compound, space group, system, method, result
ordered Sr₃Si₀.₇₅Ge₀.₂₅O, "Pm, #6", +3% uniaxial strain along [001], PET-OMat-S (machine-learned potential), E(ε) − E(0) 4.461 meV/atom; stress along the uniaxial loading direction (positive for tension) 1.702 GPa
GaSbO4, C2/m, +1.5% shear strain between [010] and [001], DFT (PBEsol), E(ε) − E(0) 0.414 meV/atom; shear component of the stress tensor 0.663 GPa
In₂TiF₆, "P3̄m1, #164", "+2.4% uniaxial strain along [1-100], other dimensions held", WC, E(ε) − E(0) 1.363 meV/atom; stress along the uniaxial loading direction (positive for tension) 1.108 GPa
ZrPt₆Ag, "P4/mmm, #123", +2.4% biaxial strain in the (001) plane, PET-OMat-S (machine-learned potential), E(ε) − E(0) 10.83 meV/atom; ⟨σ∥⟩ (tension positive) 4.044 GPa